compound & system & theory & remark & result \\
\hline
bilayer of H-WSeTe (Se-W-Te from the bottom) on H-WSeTe (Te-W-Se from the bottom) in AbA CbC stacking & atomic planes listed from the bottom, A/B/C for anions and a/b/c for cations & LDA & not checked against measurements & energy relative to AbA BaB stacking 22.68 meV per unit cell; spacing of the atomic planes bounding the van der Waals gap 3.052 Å; rigid-layer shear mode frequency 12.6 1/cm; interlayer breathing mode frequency in the rigid-layer approximation 21.7 1/cm \\
bilayer of H-WSTe (Te-W-S from the bottom) on H-WSTe (S-W-Te from the bottom) midway between AbA BaB and AbA CbC stacking & atomic planes listed from the bottom, A/B/C for anions and a/b/c for cations & optB86b-vdW & not checked against measurements; sensitive to the choice of valence shells & energy relative to AbA BaB stacking 41.92 meV per unit cell; spacing of the atomic planes bounding the van der Waals gap 3.748 Å \\
bilayer of H-MoSTe (Te-Mo-S from the bottom) on H-MoSTe (S-Mo-Te from the bottom) with its upper layer shifted 7/12 of the cell's long diagonal from AbA AcA stacking & sites lettered from the bottom, anions in capitals, AbA BaB is at 1/3 & r2SCAN+rVV10 & not checked against measurements & energy relative to AbA BaB stacking 40.68 meV per unit cell; spacing of the atomic planes bounding the van der Waals gap 3.901 Å \\